First-principles data

1. La4H3F9 (space group Cm): DFT-PBEsol (remark: doubtful: the cell and its end members may not have kept one structure) formation energy referenced to the P63/mmc phases of LaF3 and LaH3 27.66 meV atom⁻¹
2. Fe2Co2PtNi (space group P-3m1): HSEsol electronic DOS in a window of about ±0.2 eV centered on the Fermi energy 0.225 states/eV per atom, DOS spin polarization near EF -15.47 %, largest local spin magnetic moment μ_spin 3.309 μB